Computed values

alpha-quartz silica (P3$_{2}$21), germanium-sodium pair (Ge$_\text{Si}$–Na$_\text{i}$), charge +1, atom: Ge with 4 O at 1.73 to 1.76 Å, part of the defect
functional: r2SCAN
ground-state q$_{Bader}$(Ge): 2.57 e

HCl on F/H-terminated GaN(10$\bar{1}$0) (one F atop every surface Ga, one H atop every surface N), coverage 1.01 per nm², intact
functional: RPBE-D3//r2SCAN+rVV10
remark: not checked against measurements; at best metastable, as a reacted form is lower in r2SCAN+rVV10
E$_{slab}$+ads − E$_{slab}$ − E$_{ads}$,free: -0.43 eV

amorphous mixed oxide of indium, gallium and zinc in the atomic proportions 4:2:3, O atom (neighbours Zn at 1.89 Å (which has 4 O), Zn at 1.96 Å (4 O), In at 2.19 Å (6 O), In at 2.39 Å (6 O); 2.31 Å from the defect) with the most spin in its sphere at interstitial H (charge 0; as H on metal; nearest metals Zn at 1.8 Å, In at 2.0 Å, Zn at 3.1 Å, In at 3.1 Å and Zn at 3.1 Å)
functional: LAK on r2SCAN geometries
remark: a learned potential made the glass; the structure isn't a minimum in HSE06; this form is never the stable one in HSE06
isotropic ¹⁷O hyperfine constant a$_{iso}$: -44.0 MHz
smallest-magnitude ¹⁷O A-tensor principal component: -5.0 MHz
¹⁷O hyperfine coupling A$_{yy}$ (intermediate-magnitude principal value): -5.0 MHz
principal ¹⁷O hyperfine coupling constant of largest magnitude: -121 MHz

O$_{2}$ on a single free h-BN sheet, coverage 0.74 per nm², intact
functional: ωB97M-V//r2SCAN+rVV10
remark: not checked against measurements
E$_{slab}$+ads − E$_{slab}$ − E$_{ads}$,free: -0.11 eV

Cl-covered Ge(110), reaction GeH4(g) + Cl* → GeH3* + HCl(g) (exchange with a surface group; the two bonds swap partners) at a surface Ge atom, 1.36 nm² cell
functional: ωB97M-V//r2SCAN+rVV10 with a CCSD(T) cluster correction
remark: not checked against measurements; a state may be no true minimum; includes the strain of a crowded layer
reaction energy ΔE, separated reactants → adsorbed products (before desorption): 2.02 eV

amorphous indium zinc oxide with an atomic In:Zn ratio of 1:3, Zn atom (bonded to 5 O; to 4 O without the defect; 2.43 Å from the defect) at interstitial H (charge -1; as a hydroxyl; nearest metals Zn at 2.2 Å, Zn at 2.3 Å, Zn at 2.4 Å, Zn at 2.6 Å and In at 2.8 Å)
functional: HSE06 on r2SCAN geometries
remark: such values missed their lab check; a learned potential made the glass; it may ionize in a larger cell; metals trap two of the electrons, and in HSE06 such forms are almost never as stable as charge +1
nuclear quadrupole coupling constant C_Q of ⁶⁷Zn: 14.9 MHz

asymmetric 40.5° grain boundary (5 -14 3)/(-5 -13 6) (Σ23) in fcc Cu
functional: r2SCAN + Landauer transport
remark: this method missed its lab check
RA: 0.197 fΩ m²
⟨R⟩, average electron reflection probability: 18.2 %
areal Landauer conductance: 0.9270 ×10¹⁵ S/m²

amorphous HfO$_{2}$ with 6.7×10¹⁴ OH/cm², reaction O-H* + HfCl4 → O-HfCl3* + HCl at a full inhibitor layer of hexanethiol (bound by HexSH + OH* → C6H13S* + H2O; 4.2 per nm²), less one molecule per cell,, 1.19 nm² cell
functional: r2SCAN+rVV10
remark: an unconfirmed saddle; one patch of a glass that a learned potential made
Bader atomic charge of the O atom taking part in the reaction, at the transition state: -1.35 e
Bader atomic charge of the H atom taking part in the reaction, at the transition state: 0.59 e
Bader atomic charge of the Hf atom taking part in the reaction, at the transition state: 2.41 e
Bader atomic charge of the Cl atom taking part in the reaction, at the transition state: -0.66 e

solid Si3O3Cl6 (SMILES Cl[Si]1(Cl)O[Si](Cl)(Cl)O[Si](Cl)(Cl)O1), molecular crystal, space group P-1, 2 formula units per primitive cell
functional: rev-vdW-DF2
remark: this method missed its lab check on differences between like compounds; melting and decomposition are ignored; this functional's sublimation energies depend on the pseudopotentials
decimal logarithm of the saturated vapour pressure in Pa at -25 °C: -1.1
decimal logarithm of the saturated vapour pressure in Pa at 25 °C: 1.7
decimal logarithm of the saturated vapour pressure in Pa at 75 °C: 3.7
subl. temp. (VP = 1 mmHg): 308 K

R3m InGaZnO$_{4}$ with 11.1% of the Ga atoms replaced by Nb (1.4×10²¹ cm⁻³), crystal with Ga and Zn in separate layers, periodic array of neutral dopants, at the undoped r2SCAN lattice, site symmetry m, no spin-orbit coupling
functional: TASK on r2SCAN geometries
remark: not checked against measurements; another form is close in energy, and other methods may prefer it
mean energy of the minority-spin Nb d level in the conduction band (above the valence band edge): 5.13 eV
bottom of the minority-spin Nb d level in the conduction band (above the valence band edge): 4.68 eV
top of the minority-spin Nb d level in the conduction band (above the valence band edge): 5.69 eV
occupied fraction of the Nb d-derived minority-spin level inside the conduction band: 0.0 %
share on Nb of the minority-spin Nb d level in the conduction band: 65 %

gas-phase dissociative electron attachment e⁻ + NiCl2(OMe2) → NiCl(OMe2) + Cl⁻
functional: r2SCAN-D4//ωB97X-D3(BJ)
remark: not checked against measurements
0 K thermochemical limit for the reaction: 0.04 eV

melt-quenched amorphous InGaZnO$_{4}$ (quench rate 270 K/ps), H atom (neighbours Ga at 1.58 Å (which has 4 O), Ga at 2.15 Å (4 O), In at 2.24 Å (5 O); nearest O at 2.38 and 2.39 Å) at interstitial H (charge -1; as H on metal; nearest metals Ga at 1.6 Å, Ga at 2.2 Å, In at 2.2 Å, Ga at 2.8 Å and Zn at 3.0 Å)
functional: HSE06 on r2SCAN geometries
remark: such values missed their lab check, which had only other elements; a learned potential made the glass; usually not the lowest form at this charge
electric quadrupole coupling constant C_Q of the ²H nucleus: 0.070 MHz
EFG asymmetry parameter η: 0.35